At the HISS level, a hydrogen interstitial in GaP (M_tot = 0 μ_B at q = +1, M_tot = 1 μ_B at q = 0, metastable state at q = +1) (remark: one charge is never the lowest (negative U); such values missed their lab check) shows a relaxation energy (charge +1, from the geometry of charge 0) of 0.43 eV, a Huang Rhys factor (charge +1, from the geometry of charge 0) of 26, an effective phonon energy (charge +1, along the +1/0 configuration coordinate) of 16 meV, a relaxation energy (charge 0, from the geometry of charge +1) of 0.45 eV, a Huang Rhys factor (charge 0, from the geometry of charge +1) of 25 and an effective phonon energy (charge 0, along the +1/0 configuration coordinate) of 18 meV.